Computed values

Formula  Symmetry  System  Functional  Remark  Result
4H-silicon carbide  -  H interstitial defect neighboring a Ga substitutional on Si (H_i–Ga_Si), at a cubic (k) Si lattice site, total spin moment 1 μB in the -1 charge state and 0 μB in the -2 charge state  DD-r2SCAN  one charge is never the lowest (negative U); the pair isn't bound at some charges; such values missed their lab check  structural relaxation energy of the q = -1 state from the atomic positions of the q = -2 state 0.68 eV; Huang–Rhys factor S for relaxation in charge state -1 from the geometry of charge state -2 10; accepting-mode phonon energy ħΩ for charge state -1, along the -1/-2 configuration coordinate 63 meV; structural relaxation energy of the q = -2 state from the atomic positions of the q = -1 state 0.82 eV; Huang–Rhys factor S for relaxation in charge state -2 from the geometry of charge state -1 11; accepting-mode phonon energy ħΩ for charge state -2, along the -1/-2 configuration coordinate 73 meV
quartz (silica)  P3221, no. 154  Zr substitutional on Si neighboring a S substitutional on O (Zr_Si–S_O), spin-polarized, total moment 1 μB at charge state +3 and 0 μB at charge state +2, not the lowest-energy structure but a metastable one at charge state +2  DFT-r2SCAN  it has rearranged away from the named sites; an unsure charge correction; from an extrapolated curve; such values missed their lab check  structural relaxation energy of the q = +3 state from the atomic positions of the q = +2 state 1.68 eV
cubic boron arsenide  -  copper-for-boron substitution, net spin 1 μB at charge -1 and 0 μB at charge -2  DFT-r2SCAN  such values missed their lab check  structural relaxation energy of the q = -1 state from the atomic positions of the q = -2 state 0.07 eV; Huang–Rhys factor S for relaxation in charge state -1 from the geometry of charge state -2 3.0; accepting-mode phonon energy ħΩ for charge state -1, along the -1/-2 configuration coordinate 23 meV; structural relaxation energy of the q = -2 state from the atomic positions of the q = -1 state 0.08 eV; Huang–Rhys factor S for relaxation in charge state -2 from the geometry of charge state -1 3.3; accepting-mode phonon energy ħΩ for charge state -2, along the -1/-2 configuration coordinate 24 meV
corundum (alumina)  -  H interstitial defect neighboring a Si substitutional on Al (H_i–Si_Al), spin-polarized, total moment 1 μB at charge state +1 and 0 μB at charge state 0, not the lowest-energy structure but a metastable one at charge state +1  DD-r2SCAN  one charge is never the lowest (negative U); such values missed their lab check  structural relaxation energy of the q = +1 state from the atomic positions of the q = 0 state 2.40 eV; Huang–Rhys factor S for relaxation in charge state +1 from the geometry of charge state 0 25; accepting-mode phonon energy ħΩ for charge state +1, along the +1/0 configuration coordinate 94 meV; structural relaxation energy of the q = 0 state from the atomic positions of the q = +1 state 3.07 eV; Huang–Rhys factor S for relaxation in charge state 0 from the geometry of charge state +1 35; accepting-mode phonon energy ħΩ for charge state 0, along the +1/0 configuration coordinate 85 meV
MgO  Fm-3m  Fe on Mg's site, net spin 4 μB at charge +2 and 5 μB at charge +1  DFT-r2SCAN  from an extrapolated curve; such values missed their lab check  structural relaxation energy of the q = +2 state from the atomic positions of the q = +1 state 1.15 eV; Huang–Rhys factor S for relaxation in charge state +2 from the geometry of charge state +1 18
monoclinic hafnium oxide  -  H interstitial defect neighboring a Ti substitutional on Hf (H_i–Ti_Hf), spin-polarized, total moment 0 μB at charge state +1 and 1 μB at charge state 0, not the lowest-energy structure but a metastable one at charge state +1  DFT-HSE06  such values missed their lab check  structural relaxation energy of the q = +1 state from the atomic positions of the q = 0 state 1.02 eV; Huang–Rhys factor S for relaxation in charge state +1 from the geometry of charge state 0 19; accepting-mode phonon energy ħΩ for charge state +1, along the +1/0 configuration coordinate 47 meV; structural relaxation energy of the q = 0 state from the atomic positions of the q = +1 state 1.06 eV; Huang–Rhys factor S for relaxation in charge state 0 from the geometry of charge state +1 21; accepting-mode phonon energy ħΩ for charge state 0, along the +1/0 configuration coordinate 45 meV
beta-gallium oxide  -  vacancy on the Ga sublattice neighboring a Mg substitutional on Ga (V_Ga–Mg_Ga), 4-fold O-coordinated Ga site (mean distance 1.84 Å) and 6-fold O-coordinated Ga site (mean distance 2.00 Å), total magnetic moment 2 μB for q = -2 and 1 μB for q = -3, metastable configuration for q = -2  DFT-r2SCAN  the pair isn't bound at some charges; an unsure charge correction; its two charges lie on unlike sites; such values missed their lab check  structural relaxation energy of the q = -2 state from the atomic positions of the q = -3 state 0.61 eV; Huang–Rhys factor S for relaxation in charge state -2 from the geometry of charge state -3 15; accepting-mode phonon energy ħΩ for charge state -2, along the -2/-3 configuration coordinate 29 meV; structural relaxation energy of the q = -3 state from the atomic positions of the q = -2 state 1.03 eV; Huang–Rhys factor S for relaxation in charge state -3 from the geometry of charge state -2 25; accepting-mode phonon energy ħΩ for charge state -3, along the -2/-3 configuration coordinate 35 meV
wurtzite gallium nitride  P63mc, no. 186  N self-interstitial neighboring an As substitutional on N (N_i–As_N), spin magnetic moments of 1 and 0 μB in charge states 0 and -1, respectively  DFT-r2SCAN  the pair isn't bound at some charges; such values missed their lab check  structural relaxation energy of the q = 0 state from the atomic positions of the q = -1 state 0.56 eV; Huang–Rhys factor S for relaxation in charge state 0 from the geometry of charge state -1 19; accepting-mode phonon energy ħΩ for charge state 0, along the 0/-1 configuration coordinate 24 meV; structural relaxation energy of the q = -1 state from the atomic positions of the q = 0 state 0.49 eV; Huang–Rhys factor S for relaxation in charge state -1 from the geometry of charge state 0 16; accepting-mode phonon energy ħΩ for charge state -1, along the 0/-1 configuration coordinate 23 meV
ordered Hf0.5Zr0.5O2  Pc, no. 7  H interstitial defect neighboring a F substitutional on O (H_i–F_O), on the O sublattice with 1 Hf and 2 Zr neighbours, average bond length 2.11 Å, total magnetization 0 μB for q = +2 and 1 μB for q = +1  DFT-r2SCAN  one charge is never the lowest (negative U); the pair isn't bound at some charges; from an extrapolated curve; such values missed their lab check  structural relaxation energy of the q = +1 state from the atomic positions of the q = +2 state 0.43 eV; Huang–Rhys factor S for relaxation in charge state +1 from the geometry of charge state +2 8.9
alpha-quartz germanium dioxide  P3121, no. 152  F substitutional on O (F_O), spin-polarized, total moment 1 μB at charge state 0 and 0 μB at charge state -1, not the lowest-energy structure but a metastable one at charge state 0  DD-r2SCAN  one charge is never the lowest (negative U); it has rearranged away from the named sites; such values missed their lab check  structural relaxation energy of the q = 0 state from the atomic positions of the q = -1 state 2.63 eV; structural relaxation energy of the q = -1 state from the atomic positions of the q = 0 state 2.53 eV
wurtzite beryllium oxide  -  vacancy on the Be sublattice (V_Be), spin magnetic moments of 3 and 2 μB in charge states +1 and 0, respectively  DFT-HSE06  such values missed their lab check  structural relaxation energy of the q = +1 state from the atomic positions of the q = 0 state 0.95 eV; Huang–Rhys factor S for relaxation in charge state +1 from the geometry of charge state 0 11; accepting-mode phonon energy ħΩ for charge state +1, along the +1/0 configuration coordinate 73 meV; structural relaxation energy of the q = 0 state from the atomic positions of the q = +1 state 0.98 eV; Huang–Rhys factor S for relaxation in charge state 0 from the geometry of charge state +1 9.4; accepting-mode phonon energy ħΩ for charge state 0, along the +1/0 configuration coordinate 92 meV
anatase titanium dioxide  -  Y substitutional on Ti (Y_Ti), spin magnetic moments of 2 and 1 μB in charge states +1 and 0, respectively  DFT-HSE06  the same atoms are lower as another defect; from an extrapolated curve; such values missed their lab check  structural relaxation energy of the q = +1 state from the atomic positions of the q = 0 state 1.31 eV; Huang–Rhys factor S for relaxation in charge state +1 from the geometry of charge state 0 33
hexagonal La2O3  P-3m1  Sb on La's site, net spin 0 μB at charge +2 and 1 μB at charge +1, in a metastable form at charge +1  DFT-r2SCAN  one charge is never the lowest (negative U); such values missed their lab check  structural relaxation energy of the q = +2 state from the atomic positions of the q = +1 state 2.25 eV
wurtzite aluminum nitride  P63mc, no. 186  vacancy on the Al sublattice neighboring a Si substitutional on Al (V_Al–Si_Al), spin-polarized, total moment 1 μB at charge state -1 and 0 μB at charge state -2, not the lowest-energy structure but a metastable one at charge state -1  HISS  such values missed their lab check  structural relaxation energy of the q = -1 state from the atomic positions of the q = -2 state 0.90 eV; Huang–Rhys factor S for relaxation in charge state -1 from the geometry of charge state -2 14; accepting-mode phonon energy ħΩ for charge state -1, along the -1/-2 configuration coordinate 58 meV; structural relaxation energy of the q = -2 state from the atomic positions of the q = -1 state 0.94 eV; Huang–Rhys factor S for relaxation in charge state -2 from the geometry of charge state -1 14; accepting-mode phonon energy ħΩ for charge state -2, along the -1/-2 configuration coordinate 62 meV
cubic calcium fluoride (CaF2)  Fm-3m, no. 225  vacancy on the Ca sublattice (V_Ca), spin magnetic moments of 1 and 0 μB in charge states -1 and -2, respectively  DFT-HSE06  such values missed their lab check  structural relaxation energy of the q = -1 state from the atomic positions of the q = -2 state 1.43 eV; structural relaxation energy of the q = -2 state from the atomic positions of the q = -1 state 3.64 eV
beta-silicon nitride  -  H interstitial defect neighboring a H interstitial defect (H_i–H_i), spin magnetic moments of 0 and 1 μB in charge states +2 and +1, respectively  DFT-HSE06  one charge is never the lowest (negative U); the pair isn't bound at some charges; from an extrapolated curve; such values missed their lab check  structural relaxation energy of the q = +1 state from the atomic positions of the q = +2 state 2.13 eV
monoclinic ZrO2  P21/c  C on O's site, on the O site with 3 Zr neighbours at a mean 2.09 Å, net spin 0 μB at charge +6 and 1 μB at charge +5  DD-r2SCAN  it has rearranged away from the named sites; one charge is never the lowest (negative U); an unsure charge correction; such values missed their lab check  structural relaxation energy of the q = +6 state from the atomic positions of the q = +5 state 2.23 eV; Huang–Rhys factor S for relaxation in charge state +6 from the geometry of charge state +5 41; accepting-mode phonon energy ħΩ for charge state +6, along the +6/+5 configuration coordinate 51 meV; structural relaxation energy of the q = +5 state from the atomic positions of the q = +6 state 1.58 eV; Huang–Rhys factor S for relaxation in charge state +5 from the geometry of charge state +6 28; accepting-mode phonon energy ħΩ for charge state +5, along the +6/+5 configuration coordinate 54 meV
B4 zinc oxide  -  H interstitial defect neighboring a vacancy on the Zn sublattice (H_i–V_Zn), spin magnetic moments of 2 and 1 μB in charge states +1 and 0, respectively  HISS  such values missed their lab check  structural relaxation energy of the q = +1 state from the atomic positions of the q = 0 state 0.96 eV; Huang–Rhys factor S for relaxation in charge state +1 from the geometry of charge state 0 33; accepting-mode phonon energy ħΩ for charge state +1, along the +1/0 configuration coordinate 25 meV; structural relaxation energy of the q = 0 state from the atomic positions of the q = +1 state 1.12 eV; Huang–Rhys factor S for relaxation in charge state 0 from the geometry of charge state +1 35; accepting-mode phonon energy ħΩ for charge state 0, along the +1/0 configuration coordinate 28 meV
cubic scandium oxide  -  N substitutional on O (N_O), spin magnetic moments of 2 and 1 μB in charge states +3 and +2, respectively  DD-r2SCAN  one charge is never the lowest (negative U); such values missed their lab check  structural relaxation energy of the q = +3 state from the atomic positions of the q = +2 state 1.39 eV; Huang–Rhys factor S for relaxation in charge state +3 from the geometry of charge state +2 24; accepting-mode phonon energy ħΩ for charge state +3, along the +3/+2 configuration coordinate 53 meV; structural relaxation energy of the q = +2 state from the atomic positions of the q = +3 state 1.42 eV; Huang–Rhys factor S for relaxation in charge state +2 from the geometry of charge state +3 25; accepting-mode phonon energy ħΩ for charge state +2, along the +3/+2 configuration coordinate 53 meV
diamond cubic Si  Fd-3m  Ge on Si's site next to Pt on Si's site, net spin 1 μB at charge +1 and 0 μB at charge 0  DFT-r2SCAN  the spin is unsure; the pair isn't bound at some charges; such values missed their lab check  structural relaxation energy of the q = +1 state from the atomic positions of the q = 0 state 0.12 eV; Huang–Rhys factor S for relaxation in charge state +1 from the geometry of charge state 0 12; accepting-mode phonon energy ħΩ for charge state +1, along the +1/0 configuration coordinate 10 meV; structural relaxation energy of the q = 0 state from the atomic positions of the q = +1 state 0.14 eV; Huang–Rhys factor S for relaxation in charge state 0 from the geometry of charge state +1 8.7; accepting-mode phonon energy ħΩ for charge state 0, along the +1/0 configuration coordinate 16 meV
orthorhombic disilicon dinitride oxide (Si2N2O)  Cmc21, no. 36  O-on-N antisite (O_N), spin-polarized, total moment 0 μB at charge state -1 and 1 μB at charge state -2, not the lowest-energy structure but a metastable one at charge state -1  DFT-r2SCAN  one charge is never the lowest (negative U); such values missed their lab check  structural relaxation energy of the q = -1 state from the atomic positions of the q = -2 state 1.75 eV; Huang–Rhys factor S for relaxation in charge state -1 from the geometry of charge state -2 53; accepting-mode phonon energy ħΩ for charge state -1, along the -1/-2 configuration coordinate 29 meV; accepting-mode phonon energy ħΩ for charge state -2, along the -1/-2 configuration coordinate 32 meV; spectral width of the emission at T = 0 K (h⁺ capture, initial q = -2) 0.52 eV
cubic yttrium oxide  Ia-3, no. 206  F substitutional on O (F_O), spin-polarized, total moment 1 μB at charge state 0 and 0 μB at charge state -1, not the lowest-energy structure but a metastable one at charge state 0  DFT-HSE06  it has rearranged away from the named sites; such values missed their lab check  structural relaxation energy of the q = 0 state from the atomic positions of the q = -1 state 0.84 eV; Huang–Rhys factor S for relaxation in charge state 0 from the geometry of charge state -1 20; accepting-mode phonon energy ħΩ for charge state 0, along the 0/-1 configuration coordinate 34 meV; structural relaxation energy of the q = -1 state from the atomic positions of the q = 0 state 0.80 eV; Huang–Rhys factor S for relaxation in charge state -1 from the geometry of charge state 0 19; accepting-mode phonon energy ħΩ for charge state -1, along the 0/-1 configuration coordinate 34 meV
tetragonal strontium titanate  -  Rh substitutional on Ti (Rh_Ti), spin magnetic moments of 1 and 0 μB in charge states 0 and -1, respectively  DFT-HSE06  depends on the cell's size; may include a distortion of the host itself; such values missed their lab check  structural relaxation energy of the q = 0 state from the atomic positions of the q = -1 state 0.82 eV; Huang–Rhys factor S for relaxation in charge state 0 from the geometry of charge state -1 14; accepting-mode phonon energy ħΩ for charge state 0, along the 0/-1 configuration coordinate 48 meV; structural relaxation energy of the q = -1 state from the atomic positions of the q = 0 state 0.85 eV; Huang–Rhys factor S for relaxation in charge state -1 from the geometry of charge state 0 14; accepting-mode phonon energy ħΩ for charge state -1, along the 0/-1 configuration coordinate 50 meV
diamond (carbon)  -  substitutional Zn (Zn_C), spin magnetic moments of 3 and 2 μB in charge states +1 and 0, respectively  DFT-HSE06  the spin is unsure; such values missed their lab check  structural relaxation energy of the q = +1 state from the atomic positions of the q = 0 state 0.18 eV; Huang–Rhys factor S for relaxation in charge state +1 from the geometry of charge state 0 2.7; accepting-mode phonon energy ħΩ for charge state +1, along the +1/0 configuration coordinate 67 meV; structural relaxation energy of the q = 0 state from the atomic positions of the q = +1 state 0.19 eV; Huang–Rhys factor S for relaxation in charge state 0 from the geometry of charge state +1 2.6; accepting-mode phonon energy ħΩ for charge state 0, along the +1/0 configuration coordinate 71 meV
zircon (ZrSiO4)  -  vacancy on the O sublattice (V_O), spin-polarized, total moment 1 μB at charge state -1 and 0 μB at charge state -2, not the lowest-energy structure but a metastable one at charge state -1  DD-r2SCAN  the spin is unsure; a lower electronic state was found; such values missed their lab check  structural relaxation energy of the q = -1 state from the atomic positions of the q = -2 state 1.02 eV; Huang–Rhys factor S for relaxation in charge state -1 from the geometry of charge state -2 29; accepting-mode phonon energy ħΩ for charge state -1, along the -1/-2 configuration coordinate 28 meV; structural relaxation energy of the q = -2 state from the atomic positions of the q = -1 state 1.00 eV; Huang–Rhys factor S for relaxation in charge state -2 from the geometry of charge state -1 26; accepting-mode phonon energy ħΩ for charge state -2, along the -1/-2 configuration coordinate 31 meV
zincblende Ge0.5Si0.5  -  Pd substitutional on Si (Pd_Si)  DD-RSH-CAM  unreliable, as a larger cell changes the relaxation energy greatly  dFC (hole capture, initial charge state -1) 0.15 eV
zincblende indium phosphide  -  Ag substitutional on In (Ag_In), spin magnetic moments of 2 and 1 μB in charge states 0 and -1, respectively  HISS  such values missed their lab check  structural relaxation energy of the q = 0 state from the atomic positions of the q = -1 state 0.14 eV; Huang–Rhys factor S for relaxation in charge state 0 from the geometry of charge state -1 10; accepting-mode phonon energy ħΩ for charge state 0, along the 0/-1 configuration coordinate 12 meV; structural relaxation energy of the q = -1 state from the atomic positions of the q = 0 state 0.17 eV; Huang–Rhys factor S for relaxation in charge state -1 from the geometry of charge state 0 11; accepting-mode phonon energy ħΩ for charge state -1, along the 0/-1 configuration coordinate 14 meV
stibnite Sb2S3  Pnma  interstitial Ta  r2SCAN+rVV10 with HSE06 band edges  a lower state may be missing; unreliable, as a larger cell changes the relaxation energy greatly  dFC (hole capture, initial charge state +3) 0.82 eV
ZB gallium arsenide  -  H interstitial defect neighboring a Cu substitutional on Ga (H_i–Cu_Ga), spin magnetic moments of 1 and 0 μB in charge states 0 and -1, respectively  DD-r2SCAN  such values missed their lab check  structural relaxation energy of the q = 0 state from the atomic positions of the q = -1 state 0.07 eV; Huang–Rhys factor S for relaxation in charge state 0 from the geometry of charge state -1 4.4; accepting-mode phonon energy ħΩ for charge state 0, along the 0/-1 configuration coordinate 13 meV; structural relaxation energy of the q = -1 state from the atomic positions of the q = 0 state 0.08 eV; Huang–Rhys factor S for relaxation in charge state -1 from the geometry of charge state 0 5.1; accepting-mode phonon energy ħΩ for charge state -1, along the 0/-1 configuration coordinate 14 meV